DFT results

Compound & Symmetry & Case & Functional & Result \\
\hline
LaIr5 & P6/mmm & - & r²SCAN & R(450 nm) 59 %; R(550 nm) 65 %; R(633 nm) 69 %; R(650 nm) 70 % \\
orthorhombic HfPtZn2 & Cmcm & - & r²SCAN & stiffness matrix element C11 258 GPa; stiffness matrix element C12 120 GPa; stiffness matrix element C13 101 GPa; stiffness matrix element C22 149 GPa; stiffness matrix element C23 124 GPa; stiffness matrix element C33 231 GPa \\
triclinic K2PuCl6 & P-1 & - & r²SCAN+rVV10 & heat of formation -2.25 eV/atom \\
monoclinic Y8ZnAl2 & C2/m & - & r²SCAN & mean Bader atomic volume of yttrium 23.2 Å³; mean Bader atomic volume of zinc 39.3 Å³; mean Bader atomic volume of aluminum 41.4 Å³ \\
Rb2MnBr2Cl2 & Immm & - & r²SCAN+U+rVV10 shifted to the HSE06 gap & long-wavelength limit of the optical refractive index n∞ 1.72; optical permittivity ε_opt 2.98; n(589 nm) 1.75; birefringence Δn at long wavelengths 0.025; birefringence at 589 nm 0.028; Abbe value 37 \\
K2NiP2O6 & R-3m & - & r²SCAN+U & average net Bader charge per K atom 0.86 e; average net Bader charge per Ni atom 1.48 e; average net Bader charge per P atom 3.04 e; average net Bader charge per O atom -1.55 e \\
Ni3IrGa4 & I4/mmm & - & r²SCAN & NN Ni–Ga separation 2.46 Å; NN Ir–Ga separation 2.58 Å \\
Ba2Rh3IrSb4 & P-4m2 & - & r²SCAN & NN Rh–Sb separation 2.66 Å; NN Ir–Sb separation 2.69 Å; NN Ba–Sb separation 3.54 Å \\
CaAlGe & Pnma & - & r²SCAN & calcium 3d density of states at the Fermi energy per eV per calcium atom 0.32; aluminum 3p density of states at the Fermi energy per eV per aluminum atom 0.23; germanium 4s density of states at the Fermi energy per eV per germanium atom 0.053; germanium 4p density of states at the Fermi energy per eV per germanium atom 0.15 \\
rhombohedral TbBiNi2O6 & R3 & - & r²SCAN+U & ab-plane hole mass 6.8 m_e; hole effective mass along [001] 4.9 m_e \\
orthorhombic C8H7N3S2 & P2_12_12_1 & - & r²SCAN+rVV10 & 3p-projected electron count per S site in the occupied bands 4.4; occupied S 3p band centre relative to the VBM -1.62 eV \\
K2CdSb2 & C2/m & - & r²SCAN+rVV10 & R(450 nm) 41 %; R(550 nm) 34 %; R(633 nm) 34 %; R(650 nm) 34 % \\
orthorhombic LaEu3Si4 & Pmm2 & Eu-151 Mossbauer data & r²SCAN & average isomer shift relative to EuF3 -7.6 mm/s \\
rhombohedral Mg2MnCr3S8 & R-3m & - & r²SCAN & principal component of the electric field gradient at the magnesium site -0.08 ×10²¹ V/m²; EFG asymmetry parameter η at the Mg site 0.00; absolute value of eQV_zz/h at the magnesium nucleus 0.396 MHz; highest-frequency Mg NQR line 0.119 MHz; principal component of the electric field gradient at the manganese site -0.97 ×10²¹ V/m²; EFG asymmetry parameter η at the Mn site 0.00 \\
monoclinic Ag2FeSiS4 & Pc & - & r²SCAN & b-axis hole mass mh,b 3.5 m_e; effective mass of holes at 4° to the bc-plane normal 15 m_e; hole effective mass at 4° from the c axis 21 m_e \\
orthorhombic FeGeOTe & P2_12_12_1 & - & r²SCAN & net magnetization 0.00 μB/atom \\
monoclinic BaZn11Al & C2/m & - & r²SCAN & ε2^inter(0.5 eV) 84; ε2^inter(0.75 eV) 69; ε2^inter(1 eV) 69; ε2^inter(1.25 eV) 63; ε2^inter(1.5 eV) 54; ε2^inter(2 eV) 38 \\
tetragonal MgGaAlO4 & P4_122 & - & r²SCAN & 2p-projected electron count per O site in the occupied bands 5.2; occupied O 2p band centre relative to the VBM -2.09 eV \\
orthorhombic Cs2KAlBi2 & Ibam & - & r²SCAN+rVV10 & heat of formation -0.51 eV/atom \\
orthorhombic Ba12MgZn5 & Immm & - & r²SCAN & barium 5d density of states at the Fermi energy per eV per barium atom 0.75; zinc 3d density of states at the Fermi energy per eV per zinc atom 0.004 \\
Sc12MoC7 & R-3 & - & r²SCAN & ρλ product along the least favorable axis 37.4 ×10⁻¹⁶ Ω m² \\
orthorhombic YZn2Sn2 & Cmcm & - & r²SCAN & DOS(EF) (with SOC) 0.26 per eV per atom \\
orthorhombic La2Pt5Zn5 & Pmmm & - & r²SCAN & lightness in the CIE L*a*b* color space 80; a* 0.00; b* value 12; CIELAB chroma C* 12 \\
orthorhombic SrNpO3 & Imma & - & r²SCAN shifted to the HSE06 gap & long-wavelength limit of the optical refractive index n∞ 1.98; optical permittivity ε_opt 3.92; n(589 nm) 2.02; birefringence Δn at long wavelengths 0.037; birefringence at 589 nm 0.049; Abbe value 29 \\
orthorhombic Cr6Rh5Pt & Immm & - & r²SCAN & DOS(EF) (with SOC) 1.02 per eV per atom; cohesive energy including spin-orbit coupling 4.57 eV/atom \\
Zr & P63/mmc & - & r²SCAN & absorption cross section per unit volume of a small sphere in water from 400 to 700 nm 15 μm²/μm³; absorption cross section per unit volume of a small sphere in water from 700 to 1350 nm 4.8 μm²/μm³ \\
rhombohedral YAlH6 & R-3m & - & r²SCAN & ab-plane hole mass 0.93 m_e; hole effective mass along [001] 0.31 m_e \\
orthorhombic Ta3Al5 & Cmmm & - & r²SCAN & ε2^inter(0.5 eV) 95; ε2^inter(0.75 eV) 56; ε2^inter(1 eV) 46; ε2^inter(1.25 eV) 32; ε2^inter(1.5 eV) 23; ε2^inter(2 eV) 19 \\
monoclinic C10H19N2O4P & P2_1 & - & r²SCAN+rVV10 & NN H–N separation 1.02 Å; NN C–H separation 1.09 Å; NN C–O separation 1.22 Å; NN H–P separation 1.39 Å \\
monoclinic Ca9In3O2 & C2/m & - & r²SCAN & 5s-projected electron count per In site in the occupied bands 1.6; centre of gravity of the occupied In 5s states with respect to the Fermi energy -5.13 eV; 5p-projected electron count per In site in the occupied bands 3.7; centre of gravity of the occupied In 5p states with respect to the Fermi energy -0.99 eV; 2p-projected electron count per O site in the occupied bands 5.4; centre of gravity of the occupied O 2p states with respect to the Fermi energy -4.95 eV \\
orthorhombic SrY2S4 & Pnma & - & r²SCAN & electron mass parallel to the b-axis 0.34 m_e; electron effective mass along c 0.72 m_e; electron effective mass along a 1.2 m_e \\
NiSBr & Pmmn & - & r²SCAN+rVV10 & average net Bader charge per Ni atom 0.77 e; average net Bader charge per S atom -0.44 e; average net Bader charge per Br atom -0.33 e \\